Formula  System  Functional  Remark  Result
B2H6 adsorbed on bare Ta(110)  coverage 0.81 per nm², reacted: split into 2 × BH2 (on Ta) and 2 × H (on Ta), 4 B-H bonds opened  rev-vdW-DF2  -  shortest bond from adsorbate B to surface Ta 2.29 Å
amorphous In-Ga-Zn oxide (In:Ga:Zn = 2:1:3)  O atom (bonded to 1 In, 1 Ga and 2 Zn; to 2 In and 2 Zn without the defect; 2.76 Å from the defect) at an O vacancy holding one H (charge -1; as H on metal; the missing O was bonded to 1 In and 2 Zn; nearest metals Zn at 1.9 Å, Zn at 2.2 Å, In at 2.4 Å, In at 2.8 Å and Zn at 3.1 Å)  LAK on r²SCAN geometries  such values missed their lab check; a learned potential made the glass; it may ionize in a larger cell; metals trap two of the electrons, and in HSE06 such forms are almost never as stable as charge +1  quadrupole coupling C_Q of ¹⁷O -2.29 MHz
single gas-phase pair of neutral Fe and Te atoms  lowest-energy electronic solution found, vs. two non-interacting atoms  scalar-relativistic CCSD(T)  not checked against measurements  interaction energy (0.3 Å apart) 8469.6 eV; interaction energy (0.35 Å apart) 5724.7 eV; interaction energy (0.4 Å apart) 4006.7 eV; interaction energy (0.45 Å apart) 2893.5 eV; interaction energy (0.5 Å apart) 2085.4 eV; interaction energy (0.6 Å apart) 1115.2 eV
amorphous SiO2 with 4.1 OH per nm²  reaction O-H* + Ru(EtCp)2 → O-Ru(EtCp)* + EtCpH (Ru(EtCp)2 = bis(ethylcyclopentadienyl)ruthenium) at a full inhibitor layer of butyl(dimethylamino)dimethylsilane (bound by SiMe2(nBu)(NMe2) + H* → SiC6H15* + C2H7N; 2.1 per nm²), less one molecule per cell,, 1.45 nm² cell, gas at 10 Pa  transition-state theory on rev-vdW-DF2//r²SCAN+rVV10  not checked against measurements; an unconfirmed saddle; one patch of a glass that a learned potential made; the slab has a lower form; with estimated vibrations  Arrhenius activation energy of the reaction from the adsorbed state (250 °C) 1.95 eV; log10 of the rate constant of the reaction from the adsorbed state in s⁻¹ (250 °C) -6.8; log10 of the reverse rate constant in s⁻¹ (250 °C) 8.5; log10 of the reaction probability per collision (250 °C) -19.9